DFT results

Within rVV10, Br substituting for Se (site 7 of 7) in Pt3ZrTeSe7 [P3m1] (1 in 21) is found to have an energy of substitution of 0.21 eV.
CdSSeTe2Zn3 [Amm2, no. 38] was studied in PBEsol, where its enthalpy of formation equals -0.50 eV atom⁻¹.
A neutral Pd-on-La antisite (8-fold site) in La2PdGe2 [C2/m] (30-atom cell) was studied in PBEsol, where its D(E) averaged from about 0.4 eV below to about 0.4 eV above E_F equals 0.600 states/eV per atom.
dihafnium sulfide [Cmcm, no. 63] was studied in PET-OMat-S (machine-learned potential), where its V/N equals 19.5 A^3/atom.
The neutral phosphorus vacancy in BaCo2O8P2 [P-3, no. 147] (calculated in a cell of 39 atoms) was studied in PBEsol, where its net spin magnetisation per cell equals 23 μB and its largest local magnetic moment (spin contribution) equals 2.645 μB.
Within HSE06, a Mg2N2Zn(110) slab [I4/mmm, no. 139] (t_film = 13.3 Å) is found to have a mean NN distance of 1.956 Å, an extent of the slab's atomic coordinates along the surface normal of 11.53 Å and a shortest interatomic distance of 1.827 Å.
Within LDA, a BaISbSr(11-20) slab [R3m, no. 160] (t_film = 4.9 Å) is found to have an ionization energy of 3.36 eV.
Y2ZnSi [C2/m] was studied in HSE06, where its D(E) averaged from about 0.4 eV below to about 0.4 eV above E_F equals 0.376 states/eV per atom.
Rh3W [P63/mmc, no. 194] was studied in PBEsol, where its calculated E_g equals 0.00 eV.
The neutral zirconium vacancy (site 1 of 2) in InPd12Zr3 [P4/mmm, no. 123] (32-atom supercell, elemental reference states) was studied in r2SCAN+SOC (remark: doubtful: it includes the strain energy of another functional's geometry), where its defect formation energy equals 4.57 eV.
a HgMgS2(11-20) slab [R-3m, no. 166] (t_film = 5.9 Å) was studied in r2SCAN, where its electron affinity χ equals 3.59 eV.
Within PBEsol, P substituting for Se in AgAlSnSe4 [I-4] (1 in 20) is found to have a calculated energy of the lowest unoccupied state relative to the highest occupied state of 0.166 eV.
An atomically thin sheet of As2OS2 [P1, no. 1] (2 monolayers) was studied in r2SCAN+D3(BJ), where its cleavage energy E_cl equals 0.34 J/m^2.
Within r2SCAN, Au substituting for B (site 1 of 2) in BN [P-6m2] (5.56% Au) is found to have a net spin magnetisation per cell of 2 μB and a largest local magnetic moment (spin contribution) of 0.355 μB.
Within HSE06, the (110) surface of AuZnGe [F-43m] (4.3 Å film) (remark: doubtful) is found to have a D(E) averaged from about 0.2 eV below to about 0.2 eV above E_F of 0.358 states/eV per atom.
HfLi4Na4O8Sn [P-1, no. 2] was studied in r2SCAN, where its median energy of optical excitations equals 9.228 eV and its energy relative to the composition-weighted average of Na2Li2HfO4 and Na2Li2SnO4 in their C2/m forms equals 7.814 meV atom⁻¹.
Within PBEsol, the (010) surface of MnFe4PtNi2 [Cm] (6.8 Å film) is found to have a D(E) averaged from about 0.2 eV below to about 0.2 eV above E_F of 0.980 states/eV per atom, a degree of spin polarisation around E_F of -48.63 % and a largest local magnetic moment (spin contribution) of 4.011 μB.
Se8SnW3 [P-3m1, no. 164] was studied in LDA+SOC (remark: doubtful: it includes the strain energy of another functional's geometry), where its enthalpy of formation equals -0.18 eV atom⁻¹.
Within LDA, hafnium trisulfide [P21/m, no. 11] is found to have a calculated largest energy gap near the Fermi level of 0.917 eV and a calculated energy of the lowest unoccupied state relative to the highest occupied state of 0.917 eV. Experimentally, it has an optical gap of 2.8 eV (ZrSe3 type, optical absorption).
Within HSE06, a MgPbS2(100) slab [C2/m, no. 12] (t_film = 22.5 Å) is found to have a mean NN distance of 2.639 Å, an extent of the slab's atomic coordinates along the surface normal of 19.96 Å and a shortest interatomic distance of 2.560 Å.
A neutral H vacancy (12-fold site) in GdH3 [P-3c1] (24-atom cell, Gd-rich) was studied in SOGGA (remark: doubtful: it includes the strain energy of another functional's geometry), where its defect formation energy equals 0.09 eV.
Within HSE12s, an Au8In(100) slab [C2/m, no. 12] (t_film = 12.9 Å) is found to have a WF of 4.76 eV.
Within r2SCAN, a BaP2Zr(11-20) slab [R-3m, no. 166] (t_film = 3.9 Å) is found to have an ionization energy of 3.94 eV.
Within r2SCAN, a neutral Sc interstitial in ScCu6O8 [Fm-3m] (30-atom cell) is found to have a maximum atomic displacement in the host lattice of 3.020 Å.